Relaxed structures from a DFT study of Al(CH3)2Cl adsorbed on Al/Rh-terminated RhAl(110) precovered with 3.0 CH2CHCH2 per nm²

They can include metastable forms and reference structures, such as a clean host or a free molecule. Learned potentials proposed many of the starting structures, and made any amorphous part.

A slab (Al33C11ClH21Rh32), relaxed in rev-vdW-DF2 with the first 32 atoms held:
98
Lattice="10.3569 0 0 -3.4523 9.7646 0 0 0 27.5" pbc="T T F"
Rh 0.863 1.221 6
Al 3.452 1.221 6
Rh 6.042 1.221 6
Al 8.631 1.221 6
Al 0 3.662 6
Rh 2.589 3.662 6
Al 5.178 3.662 6
Rh 7.768 3.662 6
Rh -0.863 6.103 6
Al 1.726 6.103 6
Rh 4.315 6.103 6
Al 6.905 6.103 6
Al -1.726 8.544 6
Rh 0.863 8.544 6
Al 3.452 8.544 6
Rh 6.042 8.544 6
Al 0 0 8.114
Rh 2.589 0 8.114
Al 5.178 0 8.114
Rh 7.768 0 8.114
Rh -0.863 2.441 8.114
Al 1.726 2.441 8.114
Rh 4.315 2.441 8.114
Al 6.905 2.441 8.114
Al -1.726 4.882 8.114
Rh 0.863 4.882 8.114
Al 3.452 4.882 8.114
Rh 6.042 4.882 8.114
Rh -2.589 7.324 8.114
Al 0 7.324 8.114
Rh 2.589 7.324 8.114
Al 5.179 7.324 8.114
Rh 0.833 1.245 10.204
Al 3.457 1.224 10.24
Rh 6.069 1.194 10.184
Rh 2.565 3.675 10.185
Rh 7.769 3.658 10.205
Rh -0.871 6.107 10.2
Rh 4.305 6.105 10.201
Rh 0.898 8.526 10.199
Rh 6.053 8.54 10.198
Al 8.634 1.226 10.269
Al 5.169 3.642 10.254
Al 0.004 3.65 10.285
Al 1.731 6.105 10.264
Al 6.907 6.104 10.266
Al 3.448 8.541 10.285
Al -1.715 8.551 10.256
Rh 2.618 0.018 12.244
Rh 4.309 2.409 12.255
Al 6.828 2.459 12.316
Al -1.662 4.849 12.304
Al 3.529 4.81 12.324
Al -0.034 7.37 12.303
Al 5.142 7.35 12.28
Al -3.368 9.738 12.311
Al 5.184 0.006 12.441
Rh 7.818 0.025 12.375
Al 1.757 2.437 12.431
Rh 9.473 2.415 12.448
Rh 0.896 4.919 12.365
Rh 6.082 4.917 12.365
Rh 2.588 7.283 12.439
Rh 7.766 7.298 12.425
C 8.068 0.377 14.518
C 9.205 1.287 14.548
C 1.184 5.236 14.506
C 6.261 5.366 14.497
C 2.33 6.135 14.517
C 7.488 6.156 14.51
C 9.097 2.696 14.62
C 2.245 7.546 14.611
C 7.536 7.566 14.617
H -1.938 5.611 14.721
H 3.304 5.67 14.73
H -0.169 0.85 14.775
H 7.139 0.815 14.909
H 8.109 3.106 14.858
H 1.4 4.256 14.947
H 0.283 5.684 14.946
H 5.394 5.933 14.87
H 1.274 7.979 14.876
H 6.609 8.076 14.898
H -0.425 3.263 15.03
H 6.333 4.402 15.011
H -1.913 8.039 14.991
H 3.099 8.091 15.01
H 4.823 9.174 14.989
H 3.255 6.896 17.449
Cl -0.373 7.19 17.555
H 3.074 8.637 17.662
C 3.017 7.672 18.193
Al 1.237 7.4 18.938
H 3.801 7.665 18.964
C 0.745 7.313 20.822
H 0.184 6.391 21.041
H 0.08 8.151 21.086
H 1.617 7.351 21.491
